DFT results

## Li4Cl3Br (Pm-3m), +1.2% biaxial strain in the (001) plane
DFT-PBEsol results
remark: without LO-TO splitting
maximum zone-center phonon frequency (no LO-TO splitting): 320 cm^-1

## SnNI (P4/nmm)
rVV10 results
remark: without LO-TO splitting
maximum zone-center phonon frequency (no LO-TO splitting): 559 cm^-1

## Al4NP2As (Pm)
DFT-PBEsol results
remark: without LO-TO splitting
maximum zone-center phonon frequency (no LO-TO splitting): 617 cm^-1

## TaMo5 (Cmmm)
PET-OMAD-S (machine-learned potential) results
remark: without LO-TO splitting
maximum zone-center phonon frequency (no LO-TO splitting): 256 cm^-1